Computed values

Within PBEsol ΔSCF on r2SCAN+rVV10 geometries, a C atom (in C14H17Ru; bonded to 2 C and Ru, and to Ru of the surface) of reacted Ru(EtCp)2 (split into C14H17Ru (on Al and Ru) and H (on Ru)) on clean RuAl(110) (adsorbed at a surface density of 1.00 × 10¹⁴ per cm²) (remark: its lab check passed, but had no case like this; other products may be lower) is found to have a C 1s binding energy (referenced to the Fermi level, calibrated to one measured line) of 284.54 eV.

A Ga atom (neighbours O at 1.78, 1.84, 1.87 and 1.89 Å; nearest metal In at 2.81 Å) in a-InGaZnO4 model prepared by cooling at 270 K/ps (sample 1, generated by quenching, no defect introduced) was studied in HSE06 ΔSCF on r2SCAN geometries (remark: not checked against measurements; a learned potential made the glass), where its Ga 2p core-level binding energy shift relative to the Ga average in the defect-free film equals 0.18 eV.

the transition state for the gas-phase addition reaction RuOF4 + NH3 → Ru(NH2)(OH)F4 (on the singlet surface) was studied in ωB97X-D3(BJ) (remark: spin-contaminated), where its magnitude of the imaginary vibrational frequency equals 1063 cm⁻¹, its Hirshfeld fragment charge (first reactant) equals -0.10 e and its magnitude of the net spin population on the first reactant's atoms equals 0.02.

Intact adsorbed pyrrole on a-Al2O3 functionalized with OH at 7.2 groups/nm² (adsorbed at a surface density of 0.90 × 10¹⁴ per cm²) was studied in r2SCAN on r2SCAN+rVV10 geometries (remark: one small patch, and a learned potential made the glass; the surface is metastable, as it has a lower form; a bond of the surface opens), where its adsorbate-induced vacuum level shift relative to the adsorbate-free surface equals 0.07 eV.

Within a collision-limit estimate on ωB97M(2)//PBE0-D3(BJ), the gas-phase reaction In(allyl) → In + allyl (remark: not checked against measurements; spin-orbit coupling is treated only roughly) is found to have an upper limit of log10 k∞ (k∞ in s⁻¹) at 200 °C of -4.9, an upper limit of log10 k∞ (k∞ in s⁻¹) at 300 °C of -1.3 and an upper limit of log10 k∞ (k∞ in s⁻¹) at 400 °C of 1.2.

the aqueous conversion of [TiO(CH4N2O)(OH)2(H2O)2] (distorted octahedral, singlet, ligand bound by 1 carbonyl O) to [Ti(CH4N2O)(OH)4] (trigonal bipyramidal, singlet, ligand bound by 1 carbonyl O) (balanced by liquid water; ligand, in any protonation state: urea) was studied in ωB97M-V/SMD//B3LYP-D4 with no outer waters (remark: not checked against measurements), where its standard Gibbs energy change (ΔG°, 25 °C) equals -12.4 kJ mol⁻¹.

A surface W atom (bonded to 10 W, and to C and S of the adsorbate; level with the adsorbate-free surface's top heavy atom) beside reacted PhSH (split into C6H5S (on W) and H (on W)) on pristine tungsten (110) substrate (adsorbed at a surface density of 0.88 × 10¹⁴ per cm²) was studied in RPBE ΔSCF on r2SCAN+rVV10 geometries (remark: its lab check passed, but had no case like this; other products may be lower), where its W 4f7/2 binding energy (referenced to the Fermi level, calibrated to one measured line) equals 31.47 eV and its ΔBE(W 4f7/2) vs. the substrate peak equals 0.08 eV.

Within r2SCAN+rVV10//rev-vdW-DF2, the reaction CHCHCHC* → CCHCHC* + H* on Ru(0001) (remark: the same calculation in rev-vdW-DF2 missed its lab check) is found to have a forward activation barrier from the adsorbed reactant of 0.32 eV.